{"compound": "CaCu2P2", "space_group": "I4/mmm", "system": "structure optimized with r2SCAN", "method": "LAK", "Sharvin conductance per unit area through the (001) plane [×10¹⁵ S/m²]": 0.219, "Sharvin conductance per unit area through the (100) plane [×10¹⁵ S/m²]": 0.196, "Sharvin conductance per unit area through the (110) plane [×10¹⁵ S/m²]": 0.202, "Sharvin conductance per unit area through the (101) plane [×10¹⁵ S/m²]": 0.203, "Sharvin conductance per unit area through the (111) plane [×10¹⁵ S/m²]": 0.206}
{"compound": "methylated amorphous SiO2 with 2.8 × 10¹⁴ Si-CH3/cm² and 1.4 × 10¹⁴ OH/cm² (SiOCH model)", "system": "reaction OH* + EtOH → OEt* + H2O (EtOH = ethanol), simulation cell cross-section 1.45 nm²", "method": "ωB97M-V//r2SCAN+rVV10", "remark": "r2SCAN+rVV10 missed its lab check on barriers; one patch of a glass that a learned potential made; the slab may have a lower form", "transition-state energy relative to the adsorbed state [eV]": 1.32, "energy of the transition state with respect to the separated reactants [eV]": 0.55}
{"compound": "interstitial B at the coincidence interface of C54 TiSi2(001) with Ta-terminated WC-type TaN(0001)", "system": "interfacial area of 1.38 nm² per solute, 7:19 surface-cell matching, rotated 4.2°, strains of -1.2% and -1.8% applied to TaN, a the shortest and c the longest lattice axis", "method": "PBEsol", "remark": "not checked against measurements; an idealized interface, with no sites tried inside the TaN", "minimum segregation energy over all sites, referenced to an interstitial site in bulk TiSi2 (negative = attractive) [eV]": -1.03}
{"compound": "reaction Ti(N(CH3)2)(NH3)* → Ti(N(CH3)2)* + NH3* on N/Ti-terminated TiN(100)", "method": "optB88-vdW//rev-vdW-DF2", "remark": "this method puts whole depositions too far uphill", "ΔE_rxn (species adsorbed separately) [eV]": 0.37}
{"compound": "aqueous cleavage of the Si-O bond of Si(OH)3-OGe(OH)3 (a cluster model of SiGe's oxide) by water (helped by H3PO4)", "system": "microsolvated by 3 extra waters, 1 mol/L etchant, associative route, not the most favorable path found", "method": "r2SCAN-D4/SMD//B3LYP-D4", "remark": "this method missed its lab check", "maximum Gibbs energy rise from the reactants or any minimum to a later transition state at 25 °C [kJ mol⁻¹]": 66.0}
{"compound": "HfO2", "system": "oxygen recoil atom, monoclinic baddeleyite structure, axes a < b < c, β = 99°, bonded to 3 Hf, 192-atom cell at 0 K, kicked about 3° off the line of one of its bonds, towards that neighbour, 3° from pointing at a bonded neighbour, 68° from the c axis, on a line that passes 0.1 Å from the Hf atom 2.0 Å ahead, one trajectory after a recoil of 35.7 eV", "method": "r2SCAN molecular dynamics", "remark": "the pseudopotentials are a few % off in the closest collision", "distance between the recoiling atom and its original site 311.65 fs into the recoil [Å]": 0.58, "distance between the recoiling atom and its original site 469.15 fs into the recoil [Å]": 0.10, "distance between the recoiling atom and its original site 701.64 fs into the recoil [Å]": 0.27}
{"compound": "bare W(110)", "system": "reaction MoCp2H2 → MoH(C5H5)2* + H* (MoCp2H2 = bis(cyclopentadienyl)dihydridomolybdenum) at a full inhibitor layer of acetic acid (bound by AcOH → C2H3O2* + ½ H2; 7.4 per nm²), 1.48 nm² cell, gas at 10 Pa", "method": "transition-state theory on r2SCAN+rVV10", "remark": "not checked against measurements; from a constrained structure, not a true saddle; the final products' energy is unknown; the inhibitors move aside, over an unknown barrier; with estimated vibrations", "log10 of net reaction events per site per second at 150 °C, disregarding competing reactions": -58.3, "log10 of net reaction events per site per second at 250 °C, disregarding competing reactions": -47.3, "log10 of net reaction events per site per second at 350 °C, disregarding competing reactions": -39.8}
{"compound": "bond-breaking step CCHCHCO* → CCHCHC* + O* on oxygen-precovered rhodium (111), 6.0 O nm⁻²", "system": "cell cross-section 1.01 nm^2", "method": "harmonic transition-state theory on optB88-vdW//rev-vdW-DF2", "remark": "the same calculation in rev-vdW-DF2 missed its lab check on clean surfaces' barriers; the layer rearranges into a higher form than its reference, and a lower one may exist", "lg(k_fwd/s⁻¹) at 200 °C": -10.7, "lg(k_fwd/s⁻¹) at 300 °C": -6.7, "lg(k_fwd/s⁻¹) at 400 °C": -3.8, "log10 of the reverse rate coefficient in s⁻¹ per surface site at 300 °C, for unit coverages of the reacting species": -0.6}
{"compound": "diamond cubic Si", "space_group": "Fd-3m", "system": "Al on Si's site next to a vacancy of Si, net spin 2 μB at charge -1 and 1 μB at charge -2", "method": "r2SCAN", "remark": "the spin is unsure; it has rearranged away from the named sites; such energies were too low in their lab check", "vertical emission energy for radiative capture of an electron by the defect in charge state -1 [eV]": 0.06, "vertical photoionization energy for electron emission from charge state -2 [eV]": 0.12, "vertical luminescence energy for valence-band hole capture, initial defect charge -2 [eV]": 0.65, "vertical excitation energy from the VBM to the defect level, initial charge state -1 [eV]": 0.72}
{"compound": "4H-SiC", "system": "Nb(Si) defect, 4H host, defect of charge +1 at the Si site having 4 C atoms between 1.88 and 1.89 Å away", "method": "r2SCAN", "remark": "such values missed their lab check; the frozen core may make Si's shifts 10 to 20% too large", "initial-state EB(defective) − EB(pristine) for Si 2p, averaged over 9 atoms 3.1 Å from the defect center [eV]": 0.48, "initial-state EB(defective) − EB(pristine) for Si 2p, averaged over 2 atoms 3.2 Å from the defect center [eV]": 0.49}
{"compound": "Hf0.5Zr0.5O2 + 12.5 at.% Te (cation basis), orthorhombic Pbca, antipolar", "system": "cell and ions relaxed to zero stress, single Hf14Zr14Te4O64 SQS cell", "method": "HSE06 on r2SCAN+rVV10 geometries", "remark": "not checked against measurements", "HOMO energy relative to the polar Pca2_1 phase, anion-aligned [eV]": 0.05, "ΔEC relative to the polar Pca21 phase (aligned at the anions) [eV]": -0.11}
{"compound": "clean Si(001)-2×1 whose outermost atomic layer is Ge", "system": "reaction Sn (adatom) + Ge (top layer) → Sn (top layer) + Ge (adatom) (an adatom's exchange into the top layer), periodic surface cell, 2.36 nm²", "method": "HSE06-D3(BJ)//r2SCAN+rVV10", "remark": "not checked against measurements; a spin crossing wasn't calculated; its electronic state is in doubt", "activation energy barrier (Ea) [eV]": 1.14, "barrier for the back reaction out of an intermediate [eV]": 0.88}